Within DFT (r2SCAN), HfTi$_2$VO$_8$ (space group Pmmm) is found to have a net magnetization of 0.08 μB/atom.

Sr2Co4AsSb3 (space group Amm2) was studied in DFT (PBE), where its net magnetization equals 0.32 μB/atom.

FeCoB$_2$ (space group Amm2) was studied in WC, where its net magnetization equals 0.20 μB/atom.

BaCr$_2$Nb$_2$O$_9$ (space group Cmc2$_1$) was studied in PBE+U, where its net magnetization equals 0.43 μB/atom.

Within DFT (PBEsol), MnFePt$_2$ (space group I-4m2) is found to have a net magnetization of 0.12 μB/atom.

An ultrathin sheet of vanadium oxymonochloride was studied in vdW-DF-C09, where its net magnetization equals 0.67 μB/atom.

Within DFT (PBEsol), SrMn$_2$BiO$_6$ (space group I4mm) (uniaxially strained by -3.6% along [100], zero transverse strain) is found to have a net magnetization of 0.70 μB/atom.

V$_2$TaNbO$_8$ (space group Immm) (FM spin arrangement) was studied in DFT (PBE), where its net magnetization equals 0.33 μB/atom.

Co$_{10}$As$_4$P (space group R-3m) was studied in DFT (PBE), where its net magnetization equals 0.00 μB/atom.

Fe$_2$RhCo (space group Cmmm) ((100) in-plane biaxial strain of +1.5%) was studied in DFT (PBEsol), where its net magnetization equals 2.09 μB/atom.

HfCo5NiGe6 (space group Cmm2) (at 5 GPa) was studied in vdW-DF-cx, where its net magnetization equals 0.00 μB/atom.

Within DFT (LDA), a two-dimensional structure of Zr2VWS8 (remark: not the ground state; doubtful) is found to have a net magnetization of 0.10 μB/atom.